Calculated properties

bare RuAl(110), surface Ru atom (bonded to H, 6 Al and 4 Ru; level with the adsorbate-free surface's top heavy atom) beside intact adsorbed SiH3(NiPr2), coverage 1.00 per nm²
functional: r2SCAN ΔSCF on r2SCAN+rVV10 geometries
remark: its lab check passed, but had no case like this; at best metastable, as a reacted form is lower
core-level Ru 3d5/2 binding-energy shift (relative to the substrate's own line): -0.04 eV
initial-state part of the Ru 3d5/2 shift (relative to the substrate's own line): 0.08 eV
final-state (screening) part of the Ru 3d5/2 shift (relative to the substrate's own line): -0.12 eV